With r2SCAN, we obtain for Na2PdAs2 in P21/c a formation enthalpy of -0.56 eV per atom.
Calculations on tetragonal calcium zinc tungsten oxide Ca2ZnWO6 in I4/m, No. 87 with HSE06 yield a formation enthalpy of -2.47 eV per atom.
Calculations on cubic Fe2SiS4 in Fd-3m, No. 227 with r2SCAN yield a formation enthalpy of -0.55 eV per atom.
Calculations on tetragonal barium neodymium platinum oxide BaNd2PtO5 in P4/mbm, No. 127 with PBE yield a formation enthalpy of -2.57 eV per atom.
With r2SCAN, we obtain for Fe2CoPdN in P4/mmm a formation enthalpy of -0.14 eV per atom.
Calculations on hexagonal barium manganese technetium oxide Ba2MnTcO6 in P63/mmc, No. 194 with r²SCAN+U yield a formation enthalpy of -2.52 eV per atom.
With r²SCAN+rVV10, we obtain for Ag2ZrTe3 in C2/m a formation enthalpy of -0.56 eV per atom.
With r²SCAN+D4, we obtain for monoclinic C2N2S2 in C2, No. 5 a formation enthalpy of 0.56 eV per atom.
Calculations on Y3SbSe6 in P21/m with r²SCAN+rVV10 yield a formation enthalpy of -1.68 eV per atom.
With r²SCAN+rVV10, we obtain for trigonal CaPt(OH)6 in P-31c, No. 163 a formation enthalpy of -1.32 eV per atom.
With r2SCAN, we obtain for tetragonal potassium manganese gallium arsenide KMnGa2As in P4/nmm, No. 129 a formation enthalpy of -0.36 eV per atom.
With r2SCAN, we obtain for Tl2Hg3Te2Se2 in C2/c a formation enthalpy of -0.30 eV per atom.
With r2SCAN, we obtain for cubic In3(PO4)2 in I-43d, No. 220 a formation enthalpy of -2.09 eV per atom.
With r2SCAN, we obtain for orthorhombic TlCdI2Cl in Amm2, No. 38 a formation enthalpy of -0.89 eV per atom.
Calculations on CsAlI4 in P21/c with HSEsol yield a formation enthalpy of -1.16 eV per atom.
Calculations on tetragonal iron tin germanide FeSnGe in P4/mbm, No. 127 with r2SCAN yield a formation enthalpy of 0.16 eV per atom.
Calculations on Lu2NiMnO6 in R3 with r²SCAN+U yield a formation enthalpy of -2.77 eV per atom.
With r²SCAN+rVV10, we obtain for Cs2CrS2F4 in C2/m a formation enthalpy of -2.32 eV per atom.
Calculations on NaMg2PBr2 in P-3m1 with r²SCAN+rVV10 yield a formation enthalpy of -1.33 eV per atom.
With r2SCAN, we obtain for hexagonal yttrium platinum boride YPt2B in P6222, No. 180 a formation enthalpy of -1.10 eV per atom.
With r2SCAN, we obtain for monoclinic VBrCl2 in C2/m, No. 12 a formation enthalpy of -1.48 eV per atom.
With r2SCAN, we obtain for orthorhombic cesium lanthanum copper telluride CsLa2CuTe4 in Cmcm, No. 63 a formation enthalpy of -1.49 eV per atom.
With r2SCAN, we obtain for orthorhombic sodium iron phosphide Na3FeP2 in Ibam, No. 72 a formation enthalpy of -0.47 eV per atom.
In experiments on AlO(OH) (boehmite, Cmcm), the formation enthalpy is -995.5 kJ/mol, or -2.579 eV/atom (298.15 K). Calculations on monoclinic AlO(OH) in P21, No. 4 with r²SCAN+rVV10 yield a formation enthalpy of -2.33 eV per atom.
Calculations on triclinic Mg2B2O5 with r2SCAN yield a formation enthalpy of -2.85 eV per atom.
With r2SCAN, we obtain for orthorhombic TlInO2F2 in F222, No. 22 a formation enthalpy of -1.84 eV per atom.
Calculations on NaPdF5 in C2/c with r2SCAN yield a formation enthalpy of -1.90 eV per atom.
With PBE, we obtain for trigonal rubidium gadolinium vanadium oxide Rb3GdV2O8 in P-3m1, No. 164 a formation enthalpy of -2.56 eV per atom.
Calculations on trigonal cesium gold selenide CsAu3Se2 in P-3m1, No. 164 with HSEsol yield a formation enthalpy of -0.49 eV per atom.
Calculations on monoclinic cobalt niobium oxide CoNb2O6 in C2/c, No. 15 with r²SCAN+U yield a formation enthalpy of -2.66 eV per atom.
Calculations on triclinic Co6O(PO4)4 in P-1, No. 2 with r²SCAN+U yield a formation enthalpy of -1.91 eV per atom.
As measured, ScH2 (Fm-3m) has a formation enthalpy of -208 kJ/mol. Calculations on ScH2 in Pnma with PBE yield a formation enthalpy of -0.49 eV per atom.